Within PBE, Ge3SiO8 [P2/m] (+1.6% uniaxial strain along [001]) is found to have a longest center-to-vertex distance in the Ge coordination polyhedron of 1.976 Å and a mean ε$_{trans}$ of -0.461 %.
ordered Na$_{2}$Se$_{0.25}$S$_{0.75}$ [No. 221] was studied in PBE, where its ΔH$_{f}$ equals -1.07 eV/atom.
HfGeSi2O8 [Immm] was studied in LAK, where its ΔH$_{f}$ equals -2.72 eV/atom.
Within PET-MAD-S 1.6 (machine-learned potential), TaSiC$_{2}$ [No. 186] (remark: without LO-TO splitting) is found to have a highest phonon wavenumber at q = 0 (without LO–TO splitting) of 779 cm⁻¹.
Within PBE, Ag$_{2}$AuSn [No. 59] (remark: doubtful: it includes the strain energy of another functional's geometry) is found to have a ΔH$_{f}$ of -0.02 eV/atom.
Within PET-OMat-S (machine-learned potential), iron(III) oxide [No. 167] (-3% biaxial strain in (0001), no Poisson relaxation) is found to have a strain-induced change in total energy of 29.01 meV/atom and an average in-plane stress (tensile positive) of -15.51 GPa.
In$_{2}$CO$_{3}$ [No. 193] was studied in PBEsol, where its volume per atom equals 15.5 Å³/atom.
CrMoN$_{2}$ [No. 8] (-1.2% equibiaxial strain in (100)) was studied in LDA, where its computed energy gap equals 0.00 eV.